DFT (LDA) gives Zr2ScFe3Pt6 (C2/m) (remark: doubtful: it includes the strain energy of another functional's geometry) a ΔH_f of -0.7 eV/atom.
hybrid DFT (HSE06) predicts that Ta4ZnC2P (P-6m2) has a ΔH_f of -0.7 eV/atom.
hybrid DFT (HSE06) gives LaRuNiP2 (I-4m2) a ΔH_f of -1.1 eV/atom.
HSE06+D3(BJ) gives TiPtS2Se2 (P-3m1) a ΔH_f of -0.9 eV/atom.
DFT (LDA) gives MnAuGa (P63/mmc) (remark: doubtful: it includes the strain energy of another functional's geometry) a ΔH_f of 0.0 eV/atom.
DFT (PBEsol) predicts that B3As2Sb (P3m1) has a ΔH_f of 0.2 eV/atom.
DFT (r2SCAN) gives FrAuS (Cmcm) a ΔH_f of -0.9 eV/atom.
DFT (LDA) gives Pb4ZnS2Te3 (R3m) a ΔH_f of -0.2 eV/atom.